First-principles data

With r2SCAN, we obtain for a vacancy on the O sublattice adjacent to a La dopant on an Al site in alpha-alumina (R-3c) (net spin 0 μB at charge +2 and 1 μB at charge +1, in a metastable form at charge +2) (remark: such energies were too low in their lab check) a vertical luminescence energy for conduction-band electron capture, initial defect charge +2 of 2.64 eV, a Franck-Condon photoionization energy for electron release from charge +1 of 5.50 eV, a vertical photoluminescence energy for hole capture at charge +1 of 1.66 eV and an E$_{opt}$ (vertical), hole photoionization to the valence band from charge +2 of 4.51 eV.

With HISS, we obtain for a C dopant on an O site in rock salt magnesium oxide (net spin 2 μB at charge +2 and 3 μB at charge +1) (remark: one charge is never the lowest (negative U); a lower electronic state was found; such values missed their lab check) a vertical luminescence energy for conduction-band electron capture, initial defect charge +2 of 0.80 eV and an E$_{opt}$ (vertical), hole photoionization to the valence band from charge +2 of 7.01 eV.

Calculations on a vacancy on the Al sublattice in B3 aluminum arsenide (net spin 1 μB at charge -2 and 0 μB at charge -3) with HISS (remark: such values missed their lab check) yield a vertical luminescence energy for conduction-band electron capture, initial defect charge -2 of 0.35 eV, a Franck-Condon photoionization energy for electron release from charge -3 of 1.09 eV, a vertical photoluminescence energy for hole capture at charge -3 of 1.28 eV and an E$_{opt}$ (vertical), hole photoionization to the valence band from charge -2 of 2.03 eV.

With DD-r2SCAN, we obtain for substitutional Zn adjacent to substitutional Ge in c-silicon (net spin 1 μB at charge -1 and 0 μB at charge -2) (remark: such values missed their lab check) a vertical luminescence energy for conduction-band electron capture, initial defect charge -1 of 0.32 eV, a Franck-Condon photoionization energy for electron release from charge -2 of 0.60 eV, a vertical photoluminescence energy for hole capture at charge -2 of 0.55 eV and an E$_{opt}$ (vertical), hole photoionization to the valence band from charge -1 of 0.83 eV.

With HISS, we obtain for substitutional O adjacent to substitutional Be in cubic carbon (C) (Fd-3m) (net spin 1 μB at charge +1 and 0 μB at charge 0) (remark: such values missed their lab check) a vertical luminescence energy for conduction-band electron capture, initial defect charge +1 of 4.98 eV, a Franck-Condon photoionization energy for electron release from charge 0 of 5.81 eV, a vertical photoluminescence energy for hole capture at charge 0 of 0.21 eV and an E$_{opt}$ (vertical), hole photoionization to the valence band from charge +1 of 1.04 eV.

Calculations on Pt on Zr's site in monoclinic ZrO2 (P21/c) (net spin 1 μB at charge +1 and 0 μB at charge 0) with DD-r2SCAN (remark: such values missed their lab check) yield a vertical luminescence energy for conduction-band electron capture, initial defect charge +1 of 3.72 eV and a Franck-Condon photoionization energy for electron release from charge 0 of 5.70 eV.

Calculations on Bi on Ga's site in β-Ga2O3 (C2/m) (on the Ga site with 6 O neighbours at a mean 2.00 Å, net spin 0 μB at charge +2 and 1 μB at charge +1) with HISS (remark: the host also self-traps holes; such values missed their lab check) yield a vertical photoluminescence energy for hole capture at charge +1 of 1.37 eV and an E$_{opt}$ (vertical), hole photoionization to the valence band from charge +2 of 4.16 eV.

With HSE06, we obtain for a Ni dopant on a Ti site in anatase titanium dioxide (I4$_1$/amd) (net spin 0 μB at charge 0 and 1 μB at charge -1) (remark: the same atoms are lower as another defect; such energies were too low in their lab check) a vertical luminescence energy for conduction-band electron capture, initial defect charge 0 of 1.60 eV and a Franck-Condon photoionization energy for electron release from charge -1 of 3.49 eV.

With HSE06, we obtain for a N dopant on an O site adjacent to a N dopant on an O site in m-hafnium oxide (on the O site with 3 Hf neighbours at a mean 2.08 Å and the O site with 3 Hf neighbours at a mean 2.08 Å, net spin 2 μB at charge +2 and 1 μB at charge +1) (remark: the spin is unsure; the host also self-traps holes; such energies were too low in their lab check) a vertical photoluminescence energy for hole capture at charge +1 of 1.24 eV and an E$_{opt}$ (vertical), hole photoionization to the valence band from charge +2 of 3.76 eV.

Calculations on a Ge dopant on an Y site in cubic yttrium oxide (Ia-3) (on the Y site with 6 O neighbours at a mean 2.28 Å, net spin 0 μB at charge +1 and 1 μB at charge 0) with r2SCAN (remark: one charge is never the lowest (negative U); the host also self-traps holes; such energies were too low in their lab check) yield a vertical photoluminescence energy for hole capture at charge 0 of 1.15 eV.

With HSE06, we obtain for a N dopant on an O site in hafnon (hafnium silicate) (net spin 1 μB at charge +2 and 0 μB at charge +1, in a metastable form at charge +1) (remark: one charge is never the lowest (negative U); the same atoms are lower as another defect; such energies were too low in their lab check) a vertical luminescence energy for conduction-band electron capture, initial defect charge +2 of 4.47 eV, a Franck-Condon photoionization energy for electron release from charge +1 of 7.05 eV, a vertical photoluminescence energy for hole capture at charge +1 of 0.20 eV and an E$_{opt}$ (vertical), hole photoionization to the valence band from charge +2 of 2.77 eV.

Calculations on a vacancy on the B sublattice in zinc blende boron nitride (net spin 3 μB at charge 0 and 2 μB at charge -1) with r2SCAN (remark: such energies were too low in their lab check) yield a vertical luminescence energy for conduction-band electron capture, initial defect charge 0 of 2.96 eV, a Franck-Condon photoionization energy for electron release from charge -1 of 3.75 eV, a vertical photoluminescence energy for hole capture at charge -1 of 1.24 eV and an E$_{opt}$ (vertical), hole photoionization to the valence band from charge 0 of 2.04 eV.

Calculations on interstitial N adjacent to a N dopant on a C site in 4H-silicon carbide (P6$_3$mc) (on the quasi-cubic site of C, net spin 1 μB at charge +1 and 0 μB at charge 0, in a metastable form at charge 0) with HISS (remark: it has rearranged away from the named sites; such values missed their lab check) yield a vertical luminescence energy for conduction-band electron capture, initial defect charge +1 of 0.69 eV, a Franck-Condon photoionization energy for electron release from charge 0 of 3.23 eV, a vertical photoluminescence energy for hole capture at charge 0 of 0.45 eV and an E$_{opt}$ (vertical), hole photoionization to the valence band from charge +1 of 2.99 eV.

With HSE06, we obtain for an As dopant on a Te site in zinc blende cadmium telluride (F-43m) (net spin 1 μB at charge 0 and 0 μB at charge -1) (remark: one charge is never the lowest (negative U); such energies were too low in their lab check) a vertical luminescence energy for conduction-band electron capture, initial defect charge 0 of 1.16 eV and an E$_{opt}$ (vertical), hole photoionization to the valence band from charge 0 of 0.35 eV.

With r2SCAN, we obtain for a vacancy on the Ga sublattice adjacent to a Zn dopant on a Ga site in hexagonal gallium nitride (net spin 1 μB at charge +1 and 0 μB at charge 0) (remark: the same atoms are lower as another defect; such energies were too low in their lab check) a vertical luminescence energy for conduction-band electron capture, initial defect charge +1 of 1.23 eV, a Franck-Condon photoionization energy for electron release from charge 0 of 2.11 eV, a vertical photoluminescence energy for hole capture at charge 0 of 0.25 eV and an E$_{opt}$ (vertical), hole photoionization to the valence band from charge +1 of 1.13 eV.

Calculations on a N dopant on an O site in zircon-type ZrSiO$_4$ (net spin 2 μB at charge +3 and 1 μB at charge +2, in a metastable form at charge +2) with HISS (remark: one charge is never the lowest (negative U); the same atoms are lower as another defect; such values missed their lab check) yield a vertical luminescence energy for conduction-band electron capture, initial defect charge +3 of 3.04 eV, a Franck-Condon photoionization energy for electron release from charge +2 of 6.87 eV, a vertical photoluminescence energy for hole capture at charge +2 of 0.54 eV and an E$_{opt}$ (vertical), hole photoionization to the valence band from charge +3 of 4.37 eV.